wurtzite ZnO(10-10) bearing 11.9 F per nm² after fluorination, surface Zn atom (bonded to O and 2 F, and to O of the adsorbate; 0.3 Å below the adsorbate-free surface's top heavy atom) beside intact adsorbed hexafluoroacetylacetone (enol), adsorbate coverage of 0.75 per nm² by r2SCAN ΔSCF on r2SCAN+rVV10 geometries (remark: its lab check passed, but had no case like this; the surface is metastable, as it has a lower form; its calibration, in a metal, may not carry over; at best metastable, as a reacted form is lower; a bond of the surface opens) → core-level Zn 2p3/2 binding energy (from the vacuum level of the adsorbate-free surface, calibrated to one measured line) 1028.58 eV